Computed values

- Ba₅B₄O₁₀F₂ (C2/c), substitutional Be on the B site (site 2 of 2), on 1 of 8 sublattice sites: HSE12 calculated energy gap between occupied and unoccupied states 3.533 eV, total magnetization of the cell 1 μ_B, maximum local spin moment 0.450 μ_B
- Pb4S3Te (Amm2), Br substituting for Te, 1 in 4: LDA calculated energy gap between occupied and unoccupied states 0.000 eV
- Zn3V2O8 (Cmce), Ge substituting for Zn (site 1 of 2), 1 in 6: r2SCAN50 calculated energy gap between occupied and unoccupied states 5.408 eV
- gamma-Mg₂GeO₄, substitutional Te on the Mg site, on 1 of 16 sublattice sites: PBE0 calculated energy gap between occupied and unoccupied states 2.570 eV
- hexagonal delafossite ScCuO₂, substitutional Re on the Sc site, 12.5% Re-doped: LDA+U calculated energy gap between occupied and unoccupied states 0.000 eV
- pyrite-type PbO2 (Pa-3), Mg substituting for Pb, 25% Mg: HSE06 calculated energy gap between occupied and unoccupied states 0.000 eV, total magnetization of the cell 2 μ_B, maximum local spin moment 0.312 μ_B
- In₂AsSb (I-42d): optB88-vdW calculated energy gap between occupied and unoccupied states 0.061 eV
- ScBi₃O₆ (P2₁/c), neutral Sc vacancy defect, 40-atom host supercell: HSE06 calculated energy gap between occupied and unoccupied states 1.032 eV, total magnetization of the cell 1 μ_B, maximum local spin moment 0.192 μ_B
- CsKZnSn (Ama2), neutral Zn vacancy defect, 32-atom host supercell: LDA calculated energy gap between occupied and unoccupied states 0.145 eV
- ZrSe₂Br₂ (P-1), neutral native Br interstitial, 30-atom host supercell: DD-r2SCANH calculated energy gap between occupied and unoccupied states 1.265 eV, total magnetization of the cell 1 μ_B, maximum local spin moment 0.327 μ_B
- ZrMoN₂ (P31m), neutral Mo vacancy defect (6-fold site), 36-atom host supercell: r²SCAN calculated energy gap between occupied and unoccupied states 0.000 eV
- Ga₅As₃Se₃ (Pmm2), substitutional Ge on the As site (site 1 of 2), on 1 of 12 sublattice sites: DD-RSH-CAM calculated energy gap between occupied and unoccupied states 0.000 eV
- In₅AlAs₄Sb₂ (P1), substitutional Sn on the Sb site (next to 1 Al and 3 In), on 1 of 4 sublattice sites: HSE06 calculated energy gap between occupied and unoccupied states 0.000 eV
- CuIn₃As₂Se₂ (P-4m2): AM05 calculated energy gap between occupied and unoccupied states 0.000 eV
- Si₅Ge₃Sn₂ (Imm2), neutral Si-on-Ge antisite defect (site 3 of 3), 30-atom host supercell: PBEsol calculated energy gap between occupied and unoccupied states 0.000 eV
- Ga₂B₄As₃Sb₃ (P3m1), neutral Ga vacancy defect (next to 4 As), 36-atom host supercell: rSCAN calculated energy gap between occupied and unoccupied states 0.000 eV
- NaAgGa₂S₄ (I-4), neutral S-on-Ag antisite defect, 32-atom host supercell: HSE06 calculated energy gap between occupied and unoccupied states 1.566 eV, total magnetization of the cell 1 μ_B, maximum local spin moment 0.416 μ_B
- In6N2P3As (P3m1), S substituting for N (site 2 of 2), 1 in 8: HSE06 calculated energy gap between occupied and unoccupied states 0.000 eV
- Ba₅SSe₄ (Immm), substitutional P on the Se site (site 2 of 2), on 1 of 20 sublattice sites: HSE06 calculated energy gap between occupied and unoccupied states 1.317 eV, total magnetization of the cell 1 μ_B, maximum local spin moment 0.714 μ_B
- Fr2NaRhF6 (Fm-3m), S substituting for F, 1 in 18: HSE06 calculated energy gap between occupied and unoccupied states 0.000 eV
- Ca6Si2O (P21/c), Hf substituting for Ca (site 1 of 3), 1 in 24: HSE06 calculated energy gap between occupied and unoccupied states 0.113 eV, total magnetization of the cell 2 μ_B, maximum local spin moment 0.257 μ_B
- KAgRuCl₆ (P312), neutral interstitial He, 27-atom host supercell: HSE06 calculated energy gap between occupied and unoccupied states 1.232 eV, total magnetization of the cell 6 μ_B, maximum local spin moment 1.512 μ_B
- InGa3As3Sb (Pm): rVV10 calculated energy gap between occupied and unoccupied states 0.000 eV
- Sc₂InAlN₄ (P4mm), substitutional Pb on the Sc site (site 2 of 2), on 1 of 8 sublattice sites: AK13 (remark: doubtful: the moment doesn't fit the electron count, so bands are partly filled on this k-mesh) calculated energy gap between occupied and unoccupied states 0.000 eV
- HfZrTiPdNi₃As₄ (P1): optB88-vdW calculated energy gap between occupied and unoccupied states 0.000 eV
- Ga₄SnSb₂Se (I-42m): MS0 calculated energy gap between occupied and unoccupied states 0.015 eV
- antiperovskite Sr₃SnO (Pm-3m), substitutional Lu on the Sr site, 16.7% Lu-doped: LDA calculated energy gap between occupied and unoccupied states 0.000 eV
- In₈N₃As₅ (Pmm2): PBE0 calculated energy gap between occupied and unoccupied states 0.000 eV
- OsCl₄ (Cmmm), substitutional Bi on the Os site, on 1 of 6 sublattice sites: rVV10 calculated energy gap between occupied and unoccupied states 0.000 eV
- La₅Ru₃Ga₂ (I2₁3), substitutional Zn on the Ga site, on 1 of 8 sublattice sites: HSE06 calculated energy gap between occupied and unoccupied states 0.000 eV
- Li₂PdBr₆ (P-31m), neutral Li-on-Br antisite defect, 27-atom host supercell: HSE06+D3(BJ) calculated energy gap between occupied and unoccupied states 1.206 eV
- Pb4Se3Te (I4/mmm), neutral Se-on-Te antisite, 32-atom cell: PBEsol calculated energy gap between occupied and unoccupied states 0.101 eV, calculated widest band gap in the vicinity of the Fermi level 0.285 eV